compound  space group  system  method  remark  result  experiment
bixbyite In2O3  Ia-3  N-N pair (N_O–N_O), charge +1, C2 symmetry, local vibrational mode: the only one, mainly a stretch of N-N  r²SCAN  -  fraction of the mode's kinetic energy on one of the two N atoms of the defect 0.50; mode kinetic energy fraction on the second of the defect's two N atoms 0.50; vibration angle from a ⟨110⟩ direction for the other defect N atom 7 degrees  -
beta-Si3N4  P63/m  Se on N's site, 2c (on the threefold axis) N site, charge -1, no free-carrier scattering, 1e20 defects/cm³, averaged over directions  PBEsol (partly with r2SCAN force constants) + T-matrix and Boltzmann transport  the same calculation in r2SCAN missed its lab check on dopants that give free carriers; the defect's scattering is probably a little low; may not be converged in the phonon mesh; this method makes the pure crystal's conductivity far too high  kL (T = 300 K, boundary scattering length 20 nm) 15.1 W/m·K; kL (T = 300 K, boundary scattering length 100 nm) 26.0 W/m·K; kL (T = 300 K, boundary scattering length 1000 nm) 40.7 W/m·K  -
Ta substituting for Si at the (131) twin boundary in C54 TiSi2  -  1.37 solute atoms per nm², with a the shortest axis and c the longest  r²SCAN  -  closest Ta-Si approach 2.50 Å; closest Ta-Ti approach 2.76 Å; Bader charge on the tantalum solute 0.63 e; segregation-induced normal expansion of the grain boundary, relative to the undecorated boundary 0.12 Å  -
freestanding (001)-oriented monoclinic Hf0.5Zr0.5O2 (P21/c) thin film with a thickness of 6 cation layers  -  Hf and Zr in alternate planes, 2×1 cell, bare, doped with 1 Si for Hf per 53 Å² cell, dopants in the outermost cation layer at the face with the lower vacuum level before doping  r2SCAN on r2SCAN+rVV10 geometries  the same calculation in r2SCAN+rVV10 missed its lab check; includes a lasting rearrangement of the host  segregation energy, E(Si at this site) − E(Si at slab center) -1.592 eV per Si  -
bare Al(111) surface  -  ordered monolayer of the amine C4H11N (R-NH2 → RNH2*, R = butyl)  BEEF-vdW on rev-vdW-DF2 geometries  not checked against measurements; a thicker slab binds a little more weakly; a small difference, which magnifies errors  differential reaction energy per molecule from 3.63 to 4.15 molecules/nm² (negative = favorable) -0.4 eV; differential reaction energy per molecule from 4.15 to 4.84 molecules/nm² (negative = favorable) -0.2 eV  -
α-Al2O3  R-3c  Re on Al's site, net spin 3 μB at charge +1 and 2 μB at charge 0  DD-r2SCAN  such values missed their lab check  vertical PL energy, conduction band electron captured by the defect at q = +1 3.22 eV; vertical photoionization energy for electron emission from charge state 0 5.49 eV; vertical photoluminescence energy for hole capture at charge 0 4.66 eV; vertical absorption energy for exciting a valence band electron to the defect at charge +1 6.93 eV  -
SiHI2–I bond-breaking step SiHI3* → SiHI2* + I* on Ni-terminated δ-Ni2Si(100) (b < a < c) with 15.3 Si nm⁻² preadsorbed  -  1.05 nm² cell  harmonic transition-state theory on RPBE//rev-vdW-DF2  the reactant is unbound in this method, so this means little  log10 of the forward rate coefficient in s⁻¹ at 200 °C 9.8; log10 of the forward rate coefficient in s⁻¹ at 300 °C 10.2; log10 of the forward rate coefficient in s⁻¹ at 400 °C 10.6  -
cubic Pt  Fm-3m  (401) slab, unreconstructed, vicinal to (100)  LDA on rescaled PBEsol geometries  not checked against measurements  E_surf 2.48 J/m2  Pt (Fm-3m): mean surface energy 2.28 J/m² (at the melting point)
monoclinic HfO2  P2_1/c  Sr-Cu pair (Sr_Hf–Cu_i), charge 0, spin 1/2, about C1 symmetry, nucleus: O with 1 Cu at 1.92 Å and 3 Hf at 2.13 to 2.20 Å, 1.92 Å from the atom with the most spin  DD-PBE0 on HSE06 geometries  -  isotropic ¹⁷O HFCC -33.4 MHz; ¹⁷O anisotropic HFCC A_aniso (A∥ = A_iso + 2A_aniso) -17.4 MHz; eQV_zz/h at the ¹⁷O nucleus -3.12 MHz; integrated spin magnetization in the atom's Voronoi volume 0.095 electrons  -
polar orthorhombic (Pca21) ZrO2 with Ga on 6.25% of the cation sites and compensating vacancies on 1.56% of the O sites  -  (001) film at -1% biaxial strain, one quasi-random Zr30Ga2O63 cell, uniform polarization reversal with the polar and spacer layers swapping roles  LDA  the same calculation in r2SCAN+rVV10 missed its lab check; real films switch at far lower fields  Ec (intrinsic, max. path slope, forward) 9.2 MV/cm; backward-switching intrinsic Ec, from the steepest gradient of the energy–polarization path 5.6 MV/cm  -
cubic ordered Ga0.25Al0.75P  P-43m  Se replacing P (Se_P), an ordered alloy  r²SCAN  -  Bader charge on Se for defect charge state q = +1 -1.41 e  -
AgBiP2S6 (monolayer, CuInP2S6-type)  -  relaxed from a polar start, dipole pointing up  GGA-PBEsol  not checked against measurements  lattice const. 6.313 Å; thickness d (outermost atomic plane to outermost atomic plane) 3.40 Å; out-of-plane 2D polarization (positive upward) 0.900 pC/m; electrostatic potential difference (top vacuum minus bottom vacuum) 0.101 V  -
InP  -  Rh replacing In (Rh_In), net spin 2 μB at charge 0 and 3 μB at charge -1  r²SCAN  the spin is unsure; such values missed their lab check  Franck–Condon energy EFC in final charge state 0, from the ground-state geometry of initial charge state -1 0.14 eV; mean number of phonons emitted (Huang–Rhys factor) on relaxing in charge state 0 from the charge -1 geometry 9.1; effective phonon energy at charge 0, 0/-1 configuration coordinate 14 meV; Franck–Condon energy EFC in final charge state -1, from the ground-state geometry of initial charge state 0 0.15 eV; mean number of phonons emitted (Huang–Rhys factor) on relaxing in charge state -1 from the charge 0 geometry 9.4; effective phonon energy at charge -1, 0/-1 configuration coordinate 14 meV  -
monoclinic (P21/c) Hf0.5Zr0.5O2 with Tm on 6.25% of the cation sites and compensating vacancies on 1.56% of the O sites  -  stress-free, one quasi-random Hf15Zr15Tm2O63 cell  LDA  not checked against measurements  pseudocubic lattice parameter, shortest axis 5.098 Å; intermediate axis length of the pseudocubic unit cell 5.162 Å; maximum pseudocubic lattice parameter 5.252 Å  -
Si-terminated bare CoSi2(111) surface (outermost trilayer Si-Co-Si)  -  C atom (in C8H24N4Ta; bonded to 3 H and N; one of 8 alike) of reacted Ta(NMe2)5 (split into C8H24N4Ta (on Co and Si) and C2H6N (on Si)), coverage 0.91 per nm²  r2SCAN ΔSCF on r2SCAN+rVV10 geometries  not checked against measurements; other products may be lower  C 1s XPS chemical shift vs. C bonded to 3 H and N in gas-phase Ta[N(CH3)2]5 (adsorbate-free surface work function added) -0.03 eV; initial-state part of the C 1s shift (relative to C bonded to 3 H and N in gaseous Ta(NMe2)5, after adding the adsorbate-free surface's work function) 1.94 eV  -
non-crystalline In-Ga oxide of metal composition In:Ga = 1:2  -  Ga atom (neighbours O at 1.84, 1.86, 2.08 and 2.18 Å; H at 1.54 Å; nearest metal Ga at 3.08 Å; 1.54 Å from the defect) at an O vacancy with two H 3.5 and 4.1 Å away (charge 0; as two H on metals; the missing O was bonded to 1 In and 2 Ga; the metals nearest to the vacant site are Ga at 2.0 Å, In at 2.0 Å, Ga at 2.3 Å, In at 3.0 Å and In at 3.5 Å)  LAK on r2SCAN geometries  such values missed their lab check; a learned potential made the glass  NQCC C_Q for Ga-71 30.1 MHz; electric field gradient asymmetry parameter 0.22  -
Ge–Si bond oxidation by aqueous HO2⁻ in the Ge(OSiH3)3-SiH3 cluster model of native-oxide-covered SiGe  -  3 further explicit waters, etchant at 1 mol/L, multistep oxidation  ωB97M-V/SMD//B3LYP-D4  this method missed its lab check; another path, with a much lower barrier, may be taken instead; ωB97M-V's barriers for Ge and SiGe are far above those from measured etch rates  gas-phase ΔEel part of the activation Gibbs energy at 25 °C 87.7 kJ/mol; contribution of implicit solvation to the free energy of activation at 25 °C -14.8 kJ/mol; ZPE contribution to ΔG‡ at 25 °C -7.8 kJ/mol; thermal contribution to the activation enthalpy (excluding zero-point energy) at 25 °C 0.7 kJ/mol; entropic contribution (−TΔS‡) to the Gibbs free energy of activation at 25 °C -0.7 kJ/mol  -
Ge(110), with one H on each top Ge atom  -  etch step (*Ge)(*GeH)2Ge• + HF(g) → (*Ge)(*GeH)2GeF + H(g) (the dangling bond taking F from HF), 1.36 nm² cell  r2SCAN+rVV10  -  zero-point energy correction to the reaction energy, from separated reactants to separated products -0.20 eV  -
non-crystalline Ga-Zn oxide of metal composition Ga:Zn = 1:5  -  O atom (bonded to 2 Ga and 1 Zn; 2.72 Å from the defect) at an O vacancy holding one H (charge -1; as H on metal; the missing O was bonded to 2 Ga and 1 Zn; nearest metals Ga at 1.4 Å, Ga at 1.6 Å, Zn at 1.7 Å, Zn at 3.2 Å and Zn at 3.3 Å)  LAK on r2SCAN geometries  such values missed their lab check; a learned potential made the glass; it may ionize in a larger cell; metals trap two of the electrons, and in HSE06 such forms are almost never as stable as charge +1  C_Q (e²qQ/h) of ¹⁷O 4.57 MHz  -
Si  -  interstitial Cu atom (Cu_i), charge 0, spin 1/2, about Td symmetry, nucleus: Si with 4 Si at 2.36 Å, 7.09 Å from the atom with the most spin, mean of 12 alike  DD-PBE0 on HSE06 geometries  probably depends on the cell's size  integrated spin magnetization in the atom's Voronoi volume 0.004 electrons  -
bare GaN(10-10)  -  ordered monolayer of the phosphonic acid C11H23O3P (R-PO(OH)2 → RPO3H* + H*, R = undec-10-enyl, H* on a surface anion), 3.04 molecules per nm², 1 per cell  optB88-vdW on rev-vdW-DF2 geometries  not checked against measurements; protons moved, so the layer isn't quite the equation's product  per-molecule reaction energy ΔEr (from the uncoated surface and gaseous reactant, ΔEr < 0 favorable) -6.33 eV  -
tetragonal Pt2Si  I4/mmm  freestanding 1.32-nm-thick (101)-oriented thin film, 12 atomic layers, both faces Pt-terminated and cut 0.82 Å above the next Si layer  r²SCAN  not checked against measurements  excess energy with respect to bulk at 0 K 0.205 eV atom⁻¹; excess energy normalized by the nominal surface area at 0 K 1.40 J/m2  -
OsAl  Pm-3m  Mn on Al's site, rich limits set by the pure elements or spontaneous vacancies, ignoring other compounds  RPBE on r2SCAN geometries  not checked against measurements  heat of solution of bulk manganese at the Os-rich limit -0.25 eV; heat of solution of bulk manganese at the Al-rich limit 0.47 eV  -
AlN  -  B-Zr pair (B_Al–Zr_Al), charge -1, spin 1, about Cs symmetry, nucleus: N with 1 B at 1.45 Å, 2 Al at 1.91 Å and 1 Zr at 2.13 Å, 2.13 Å from the atom with the most spin  DD-PBE0 on HSE06 geometries  sensitive to the k-mesh; the sign means little, as η is near 1  ¹⁴N quadrupole coupling constant e²qQ/h -0.68 MHz  -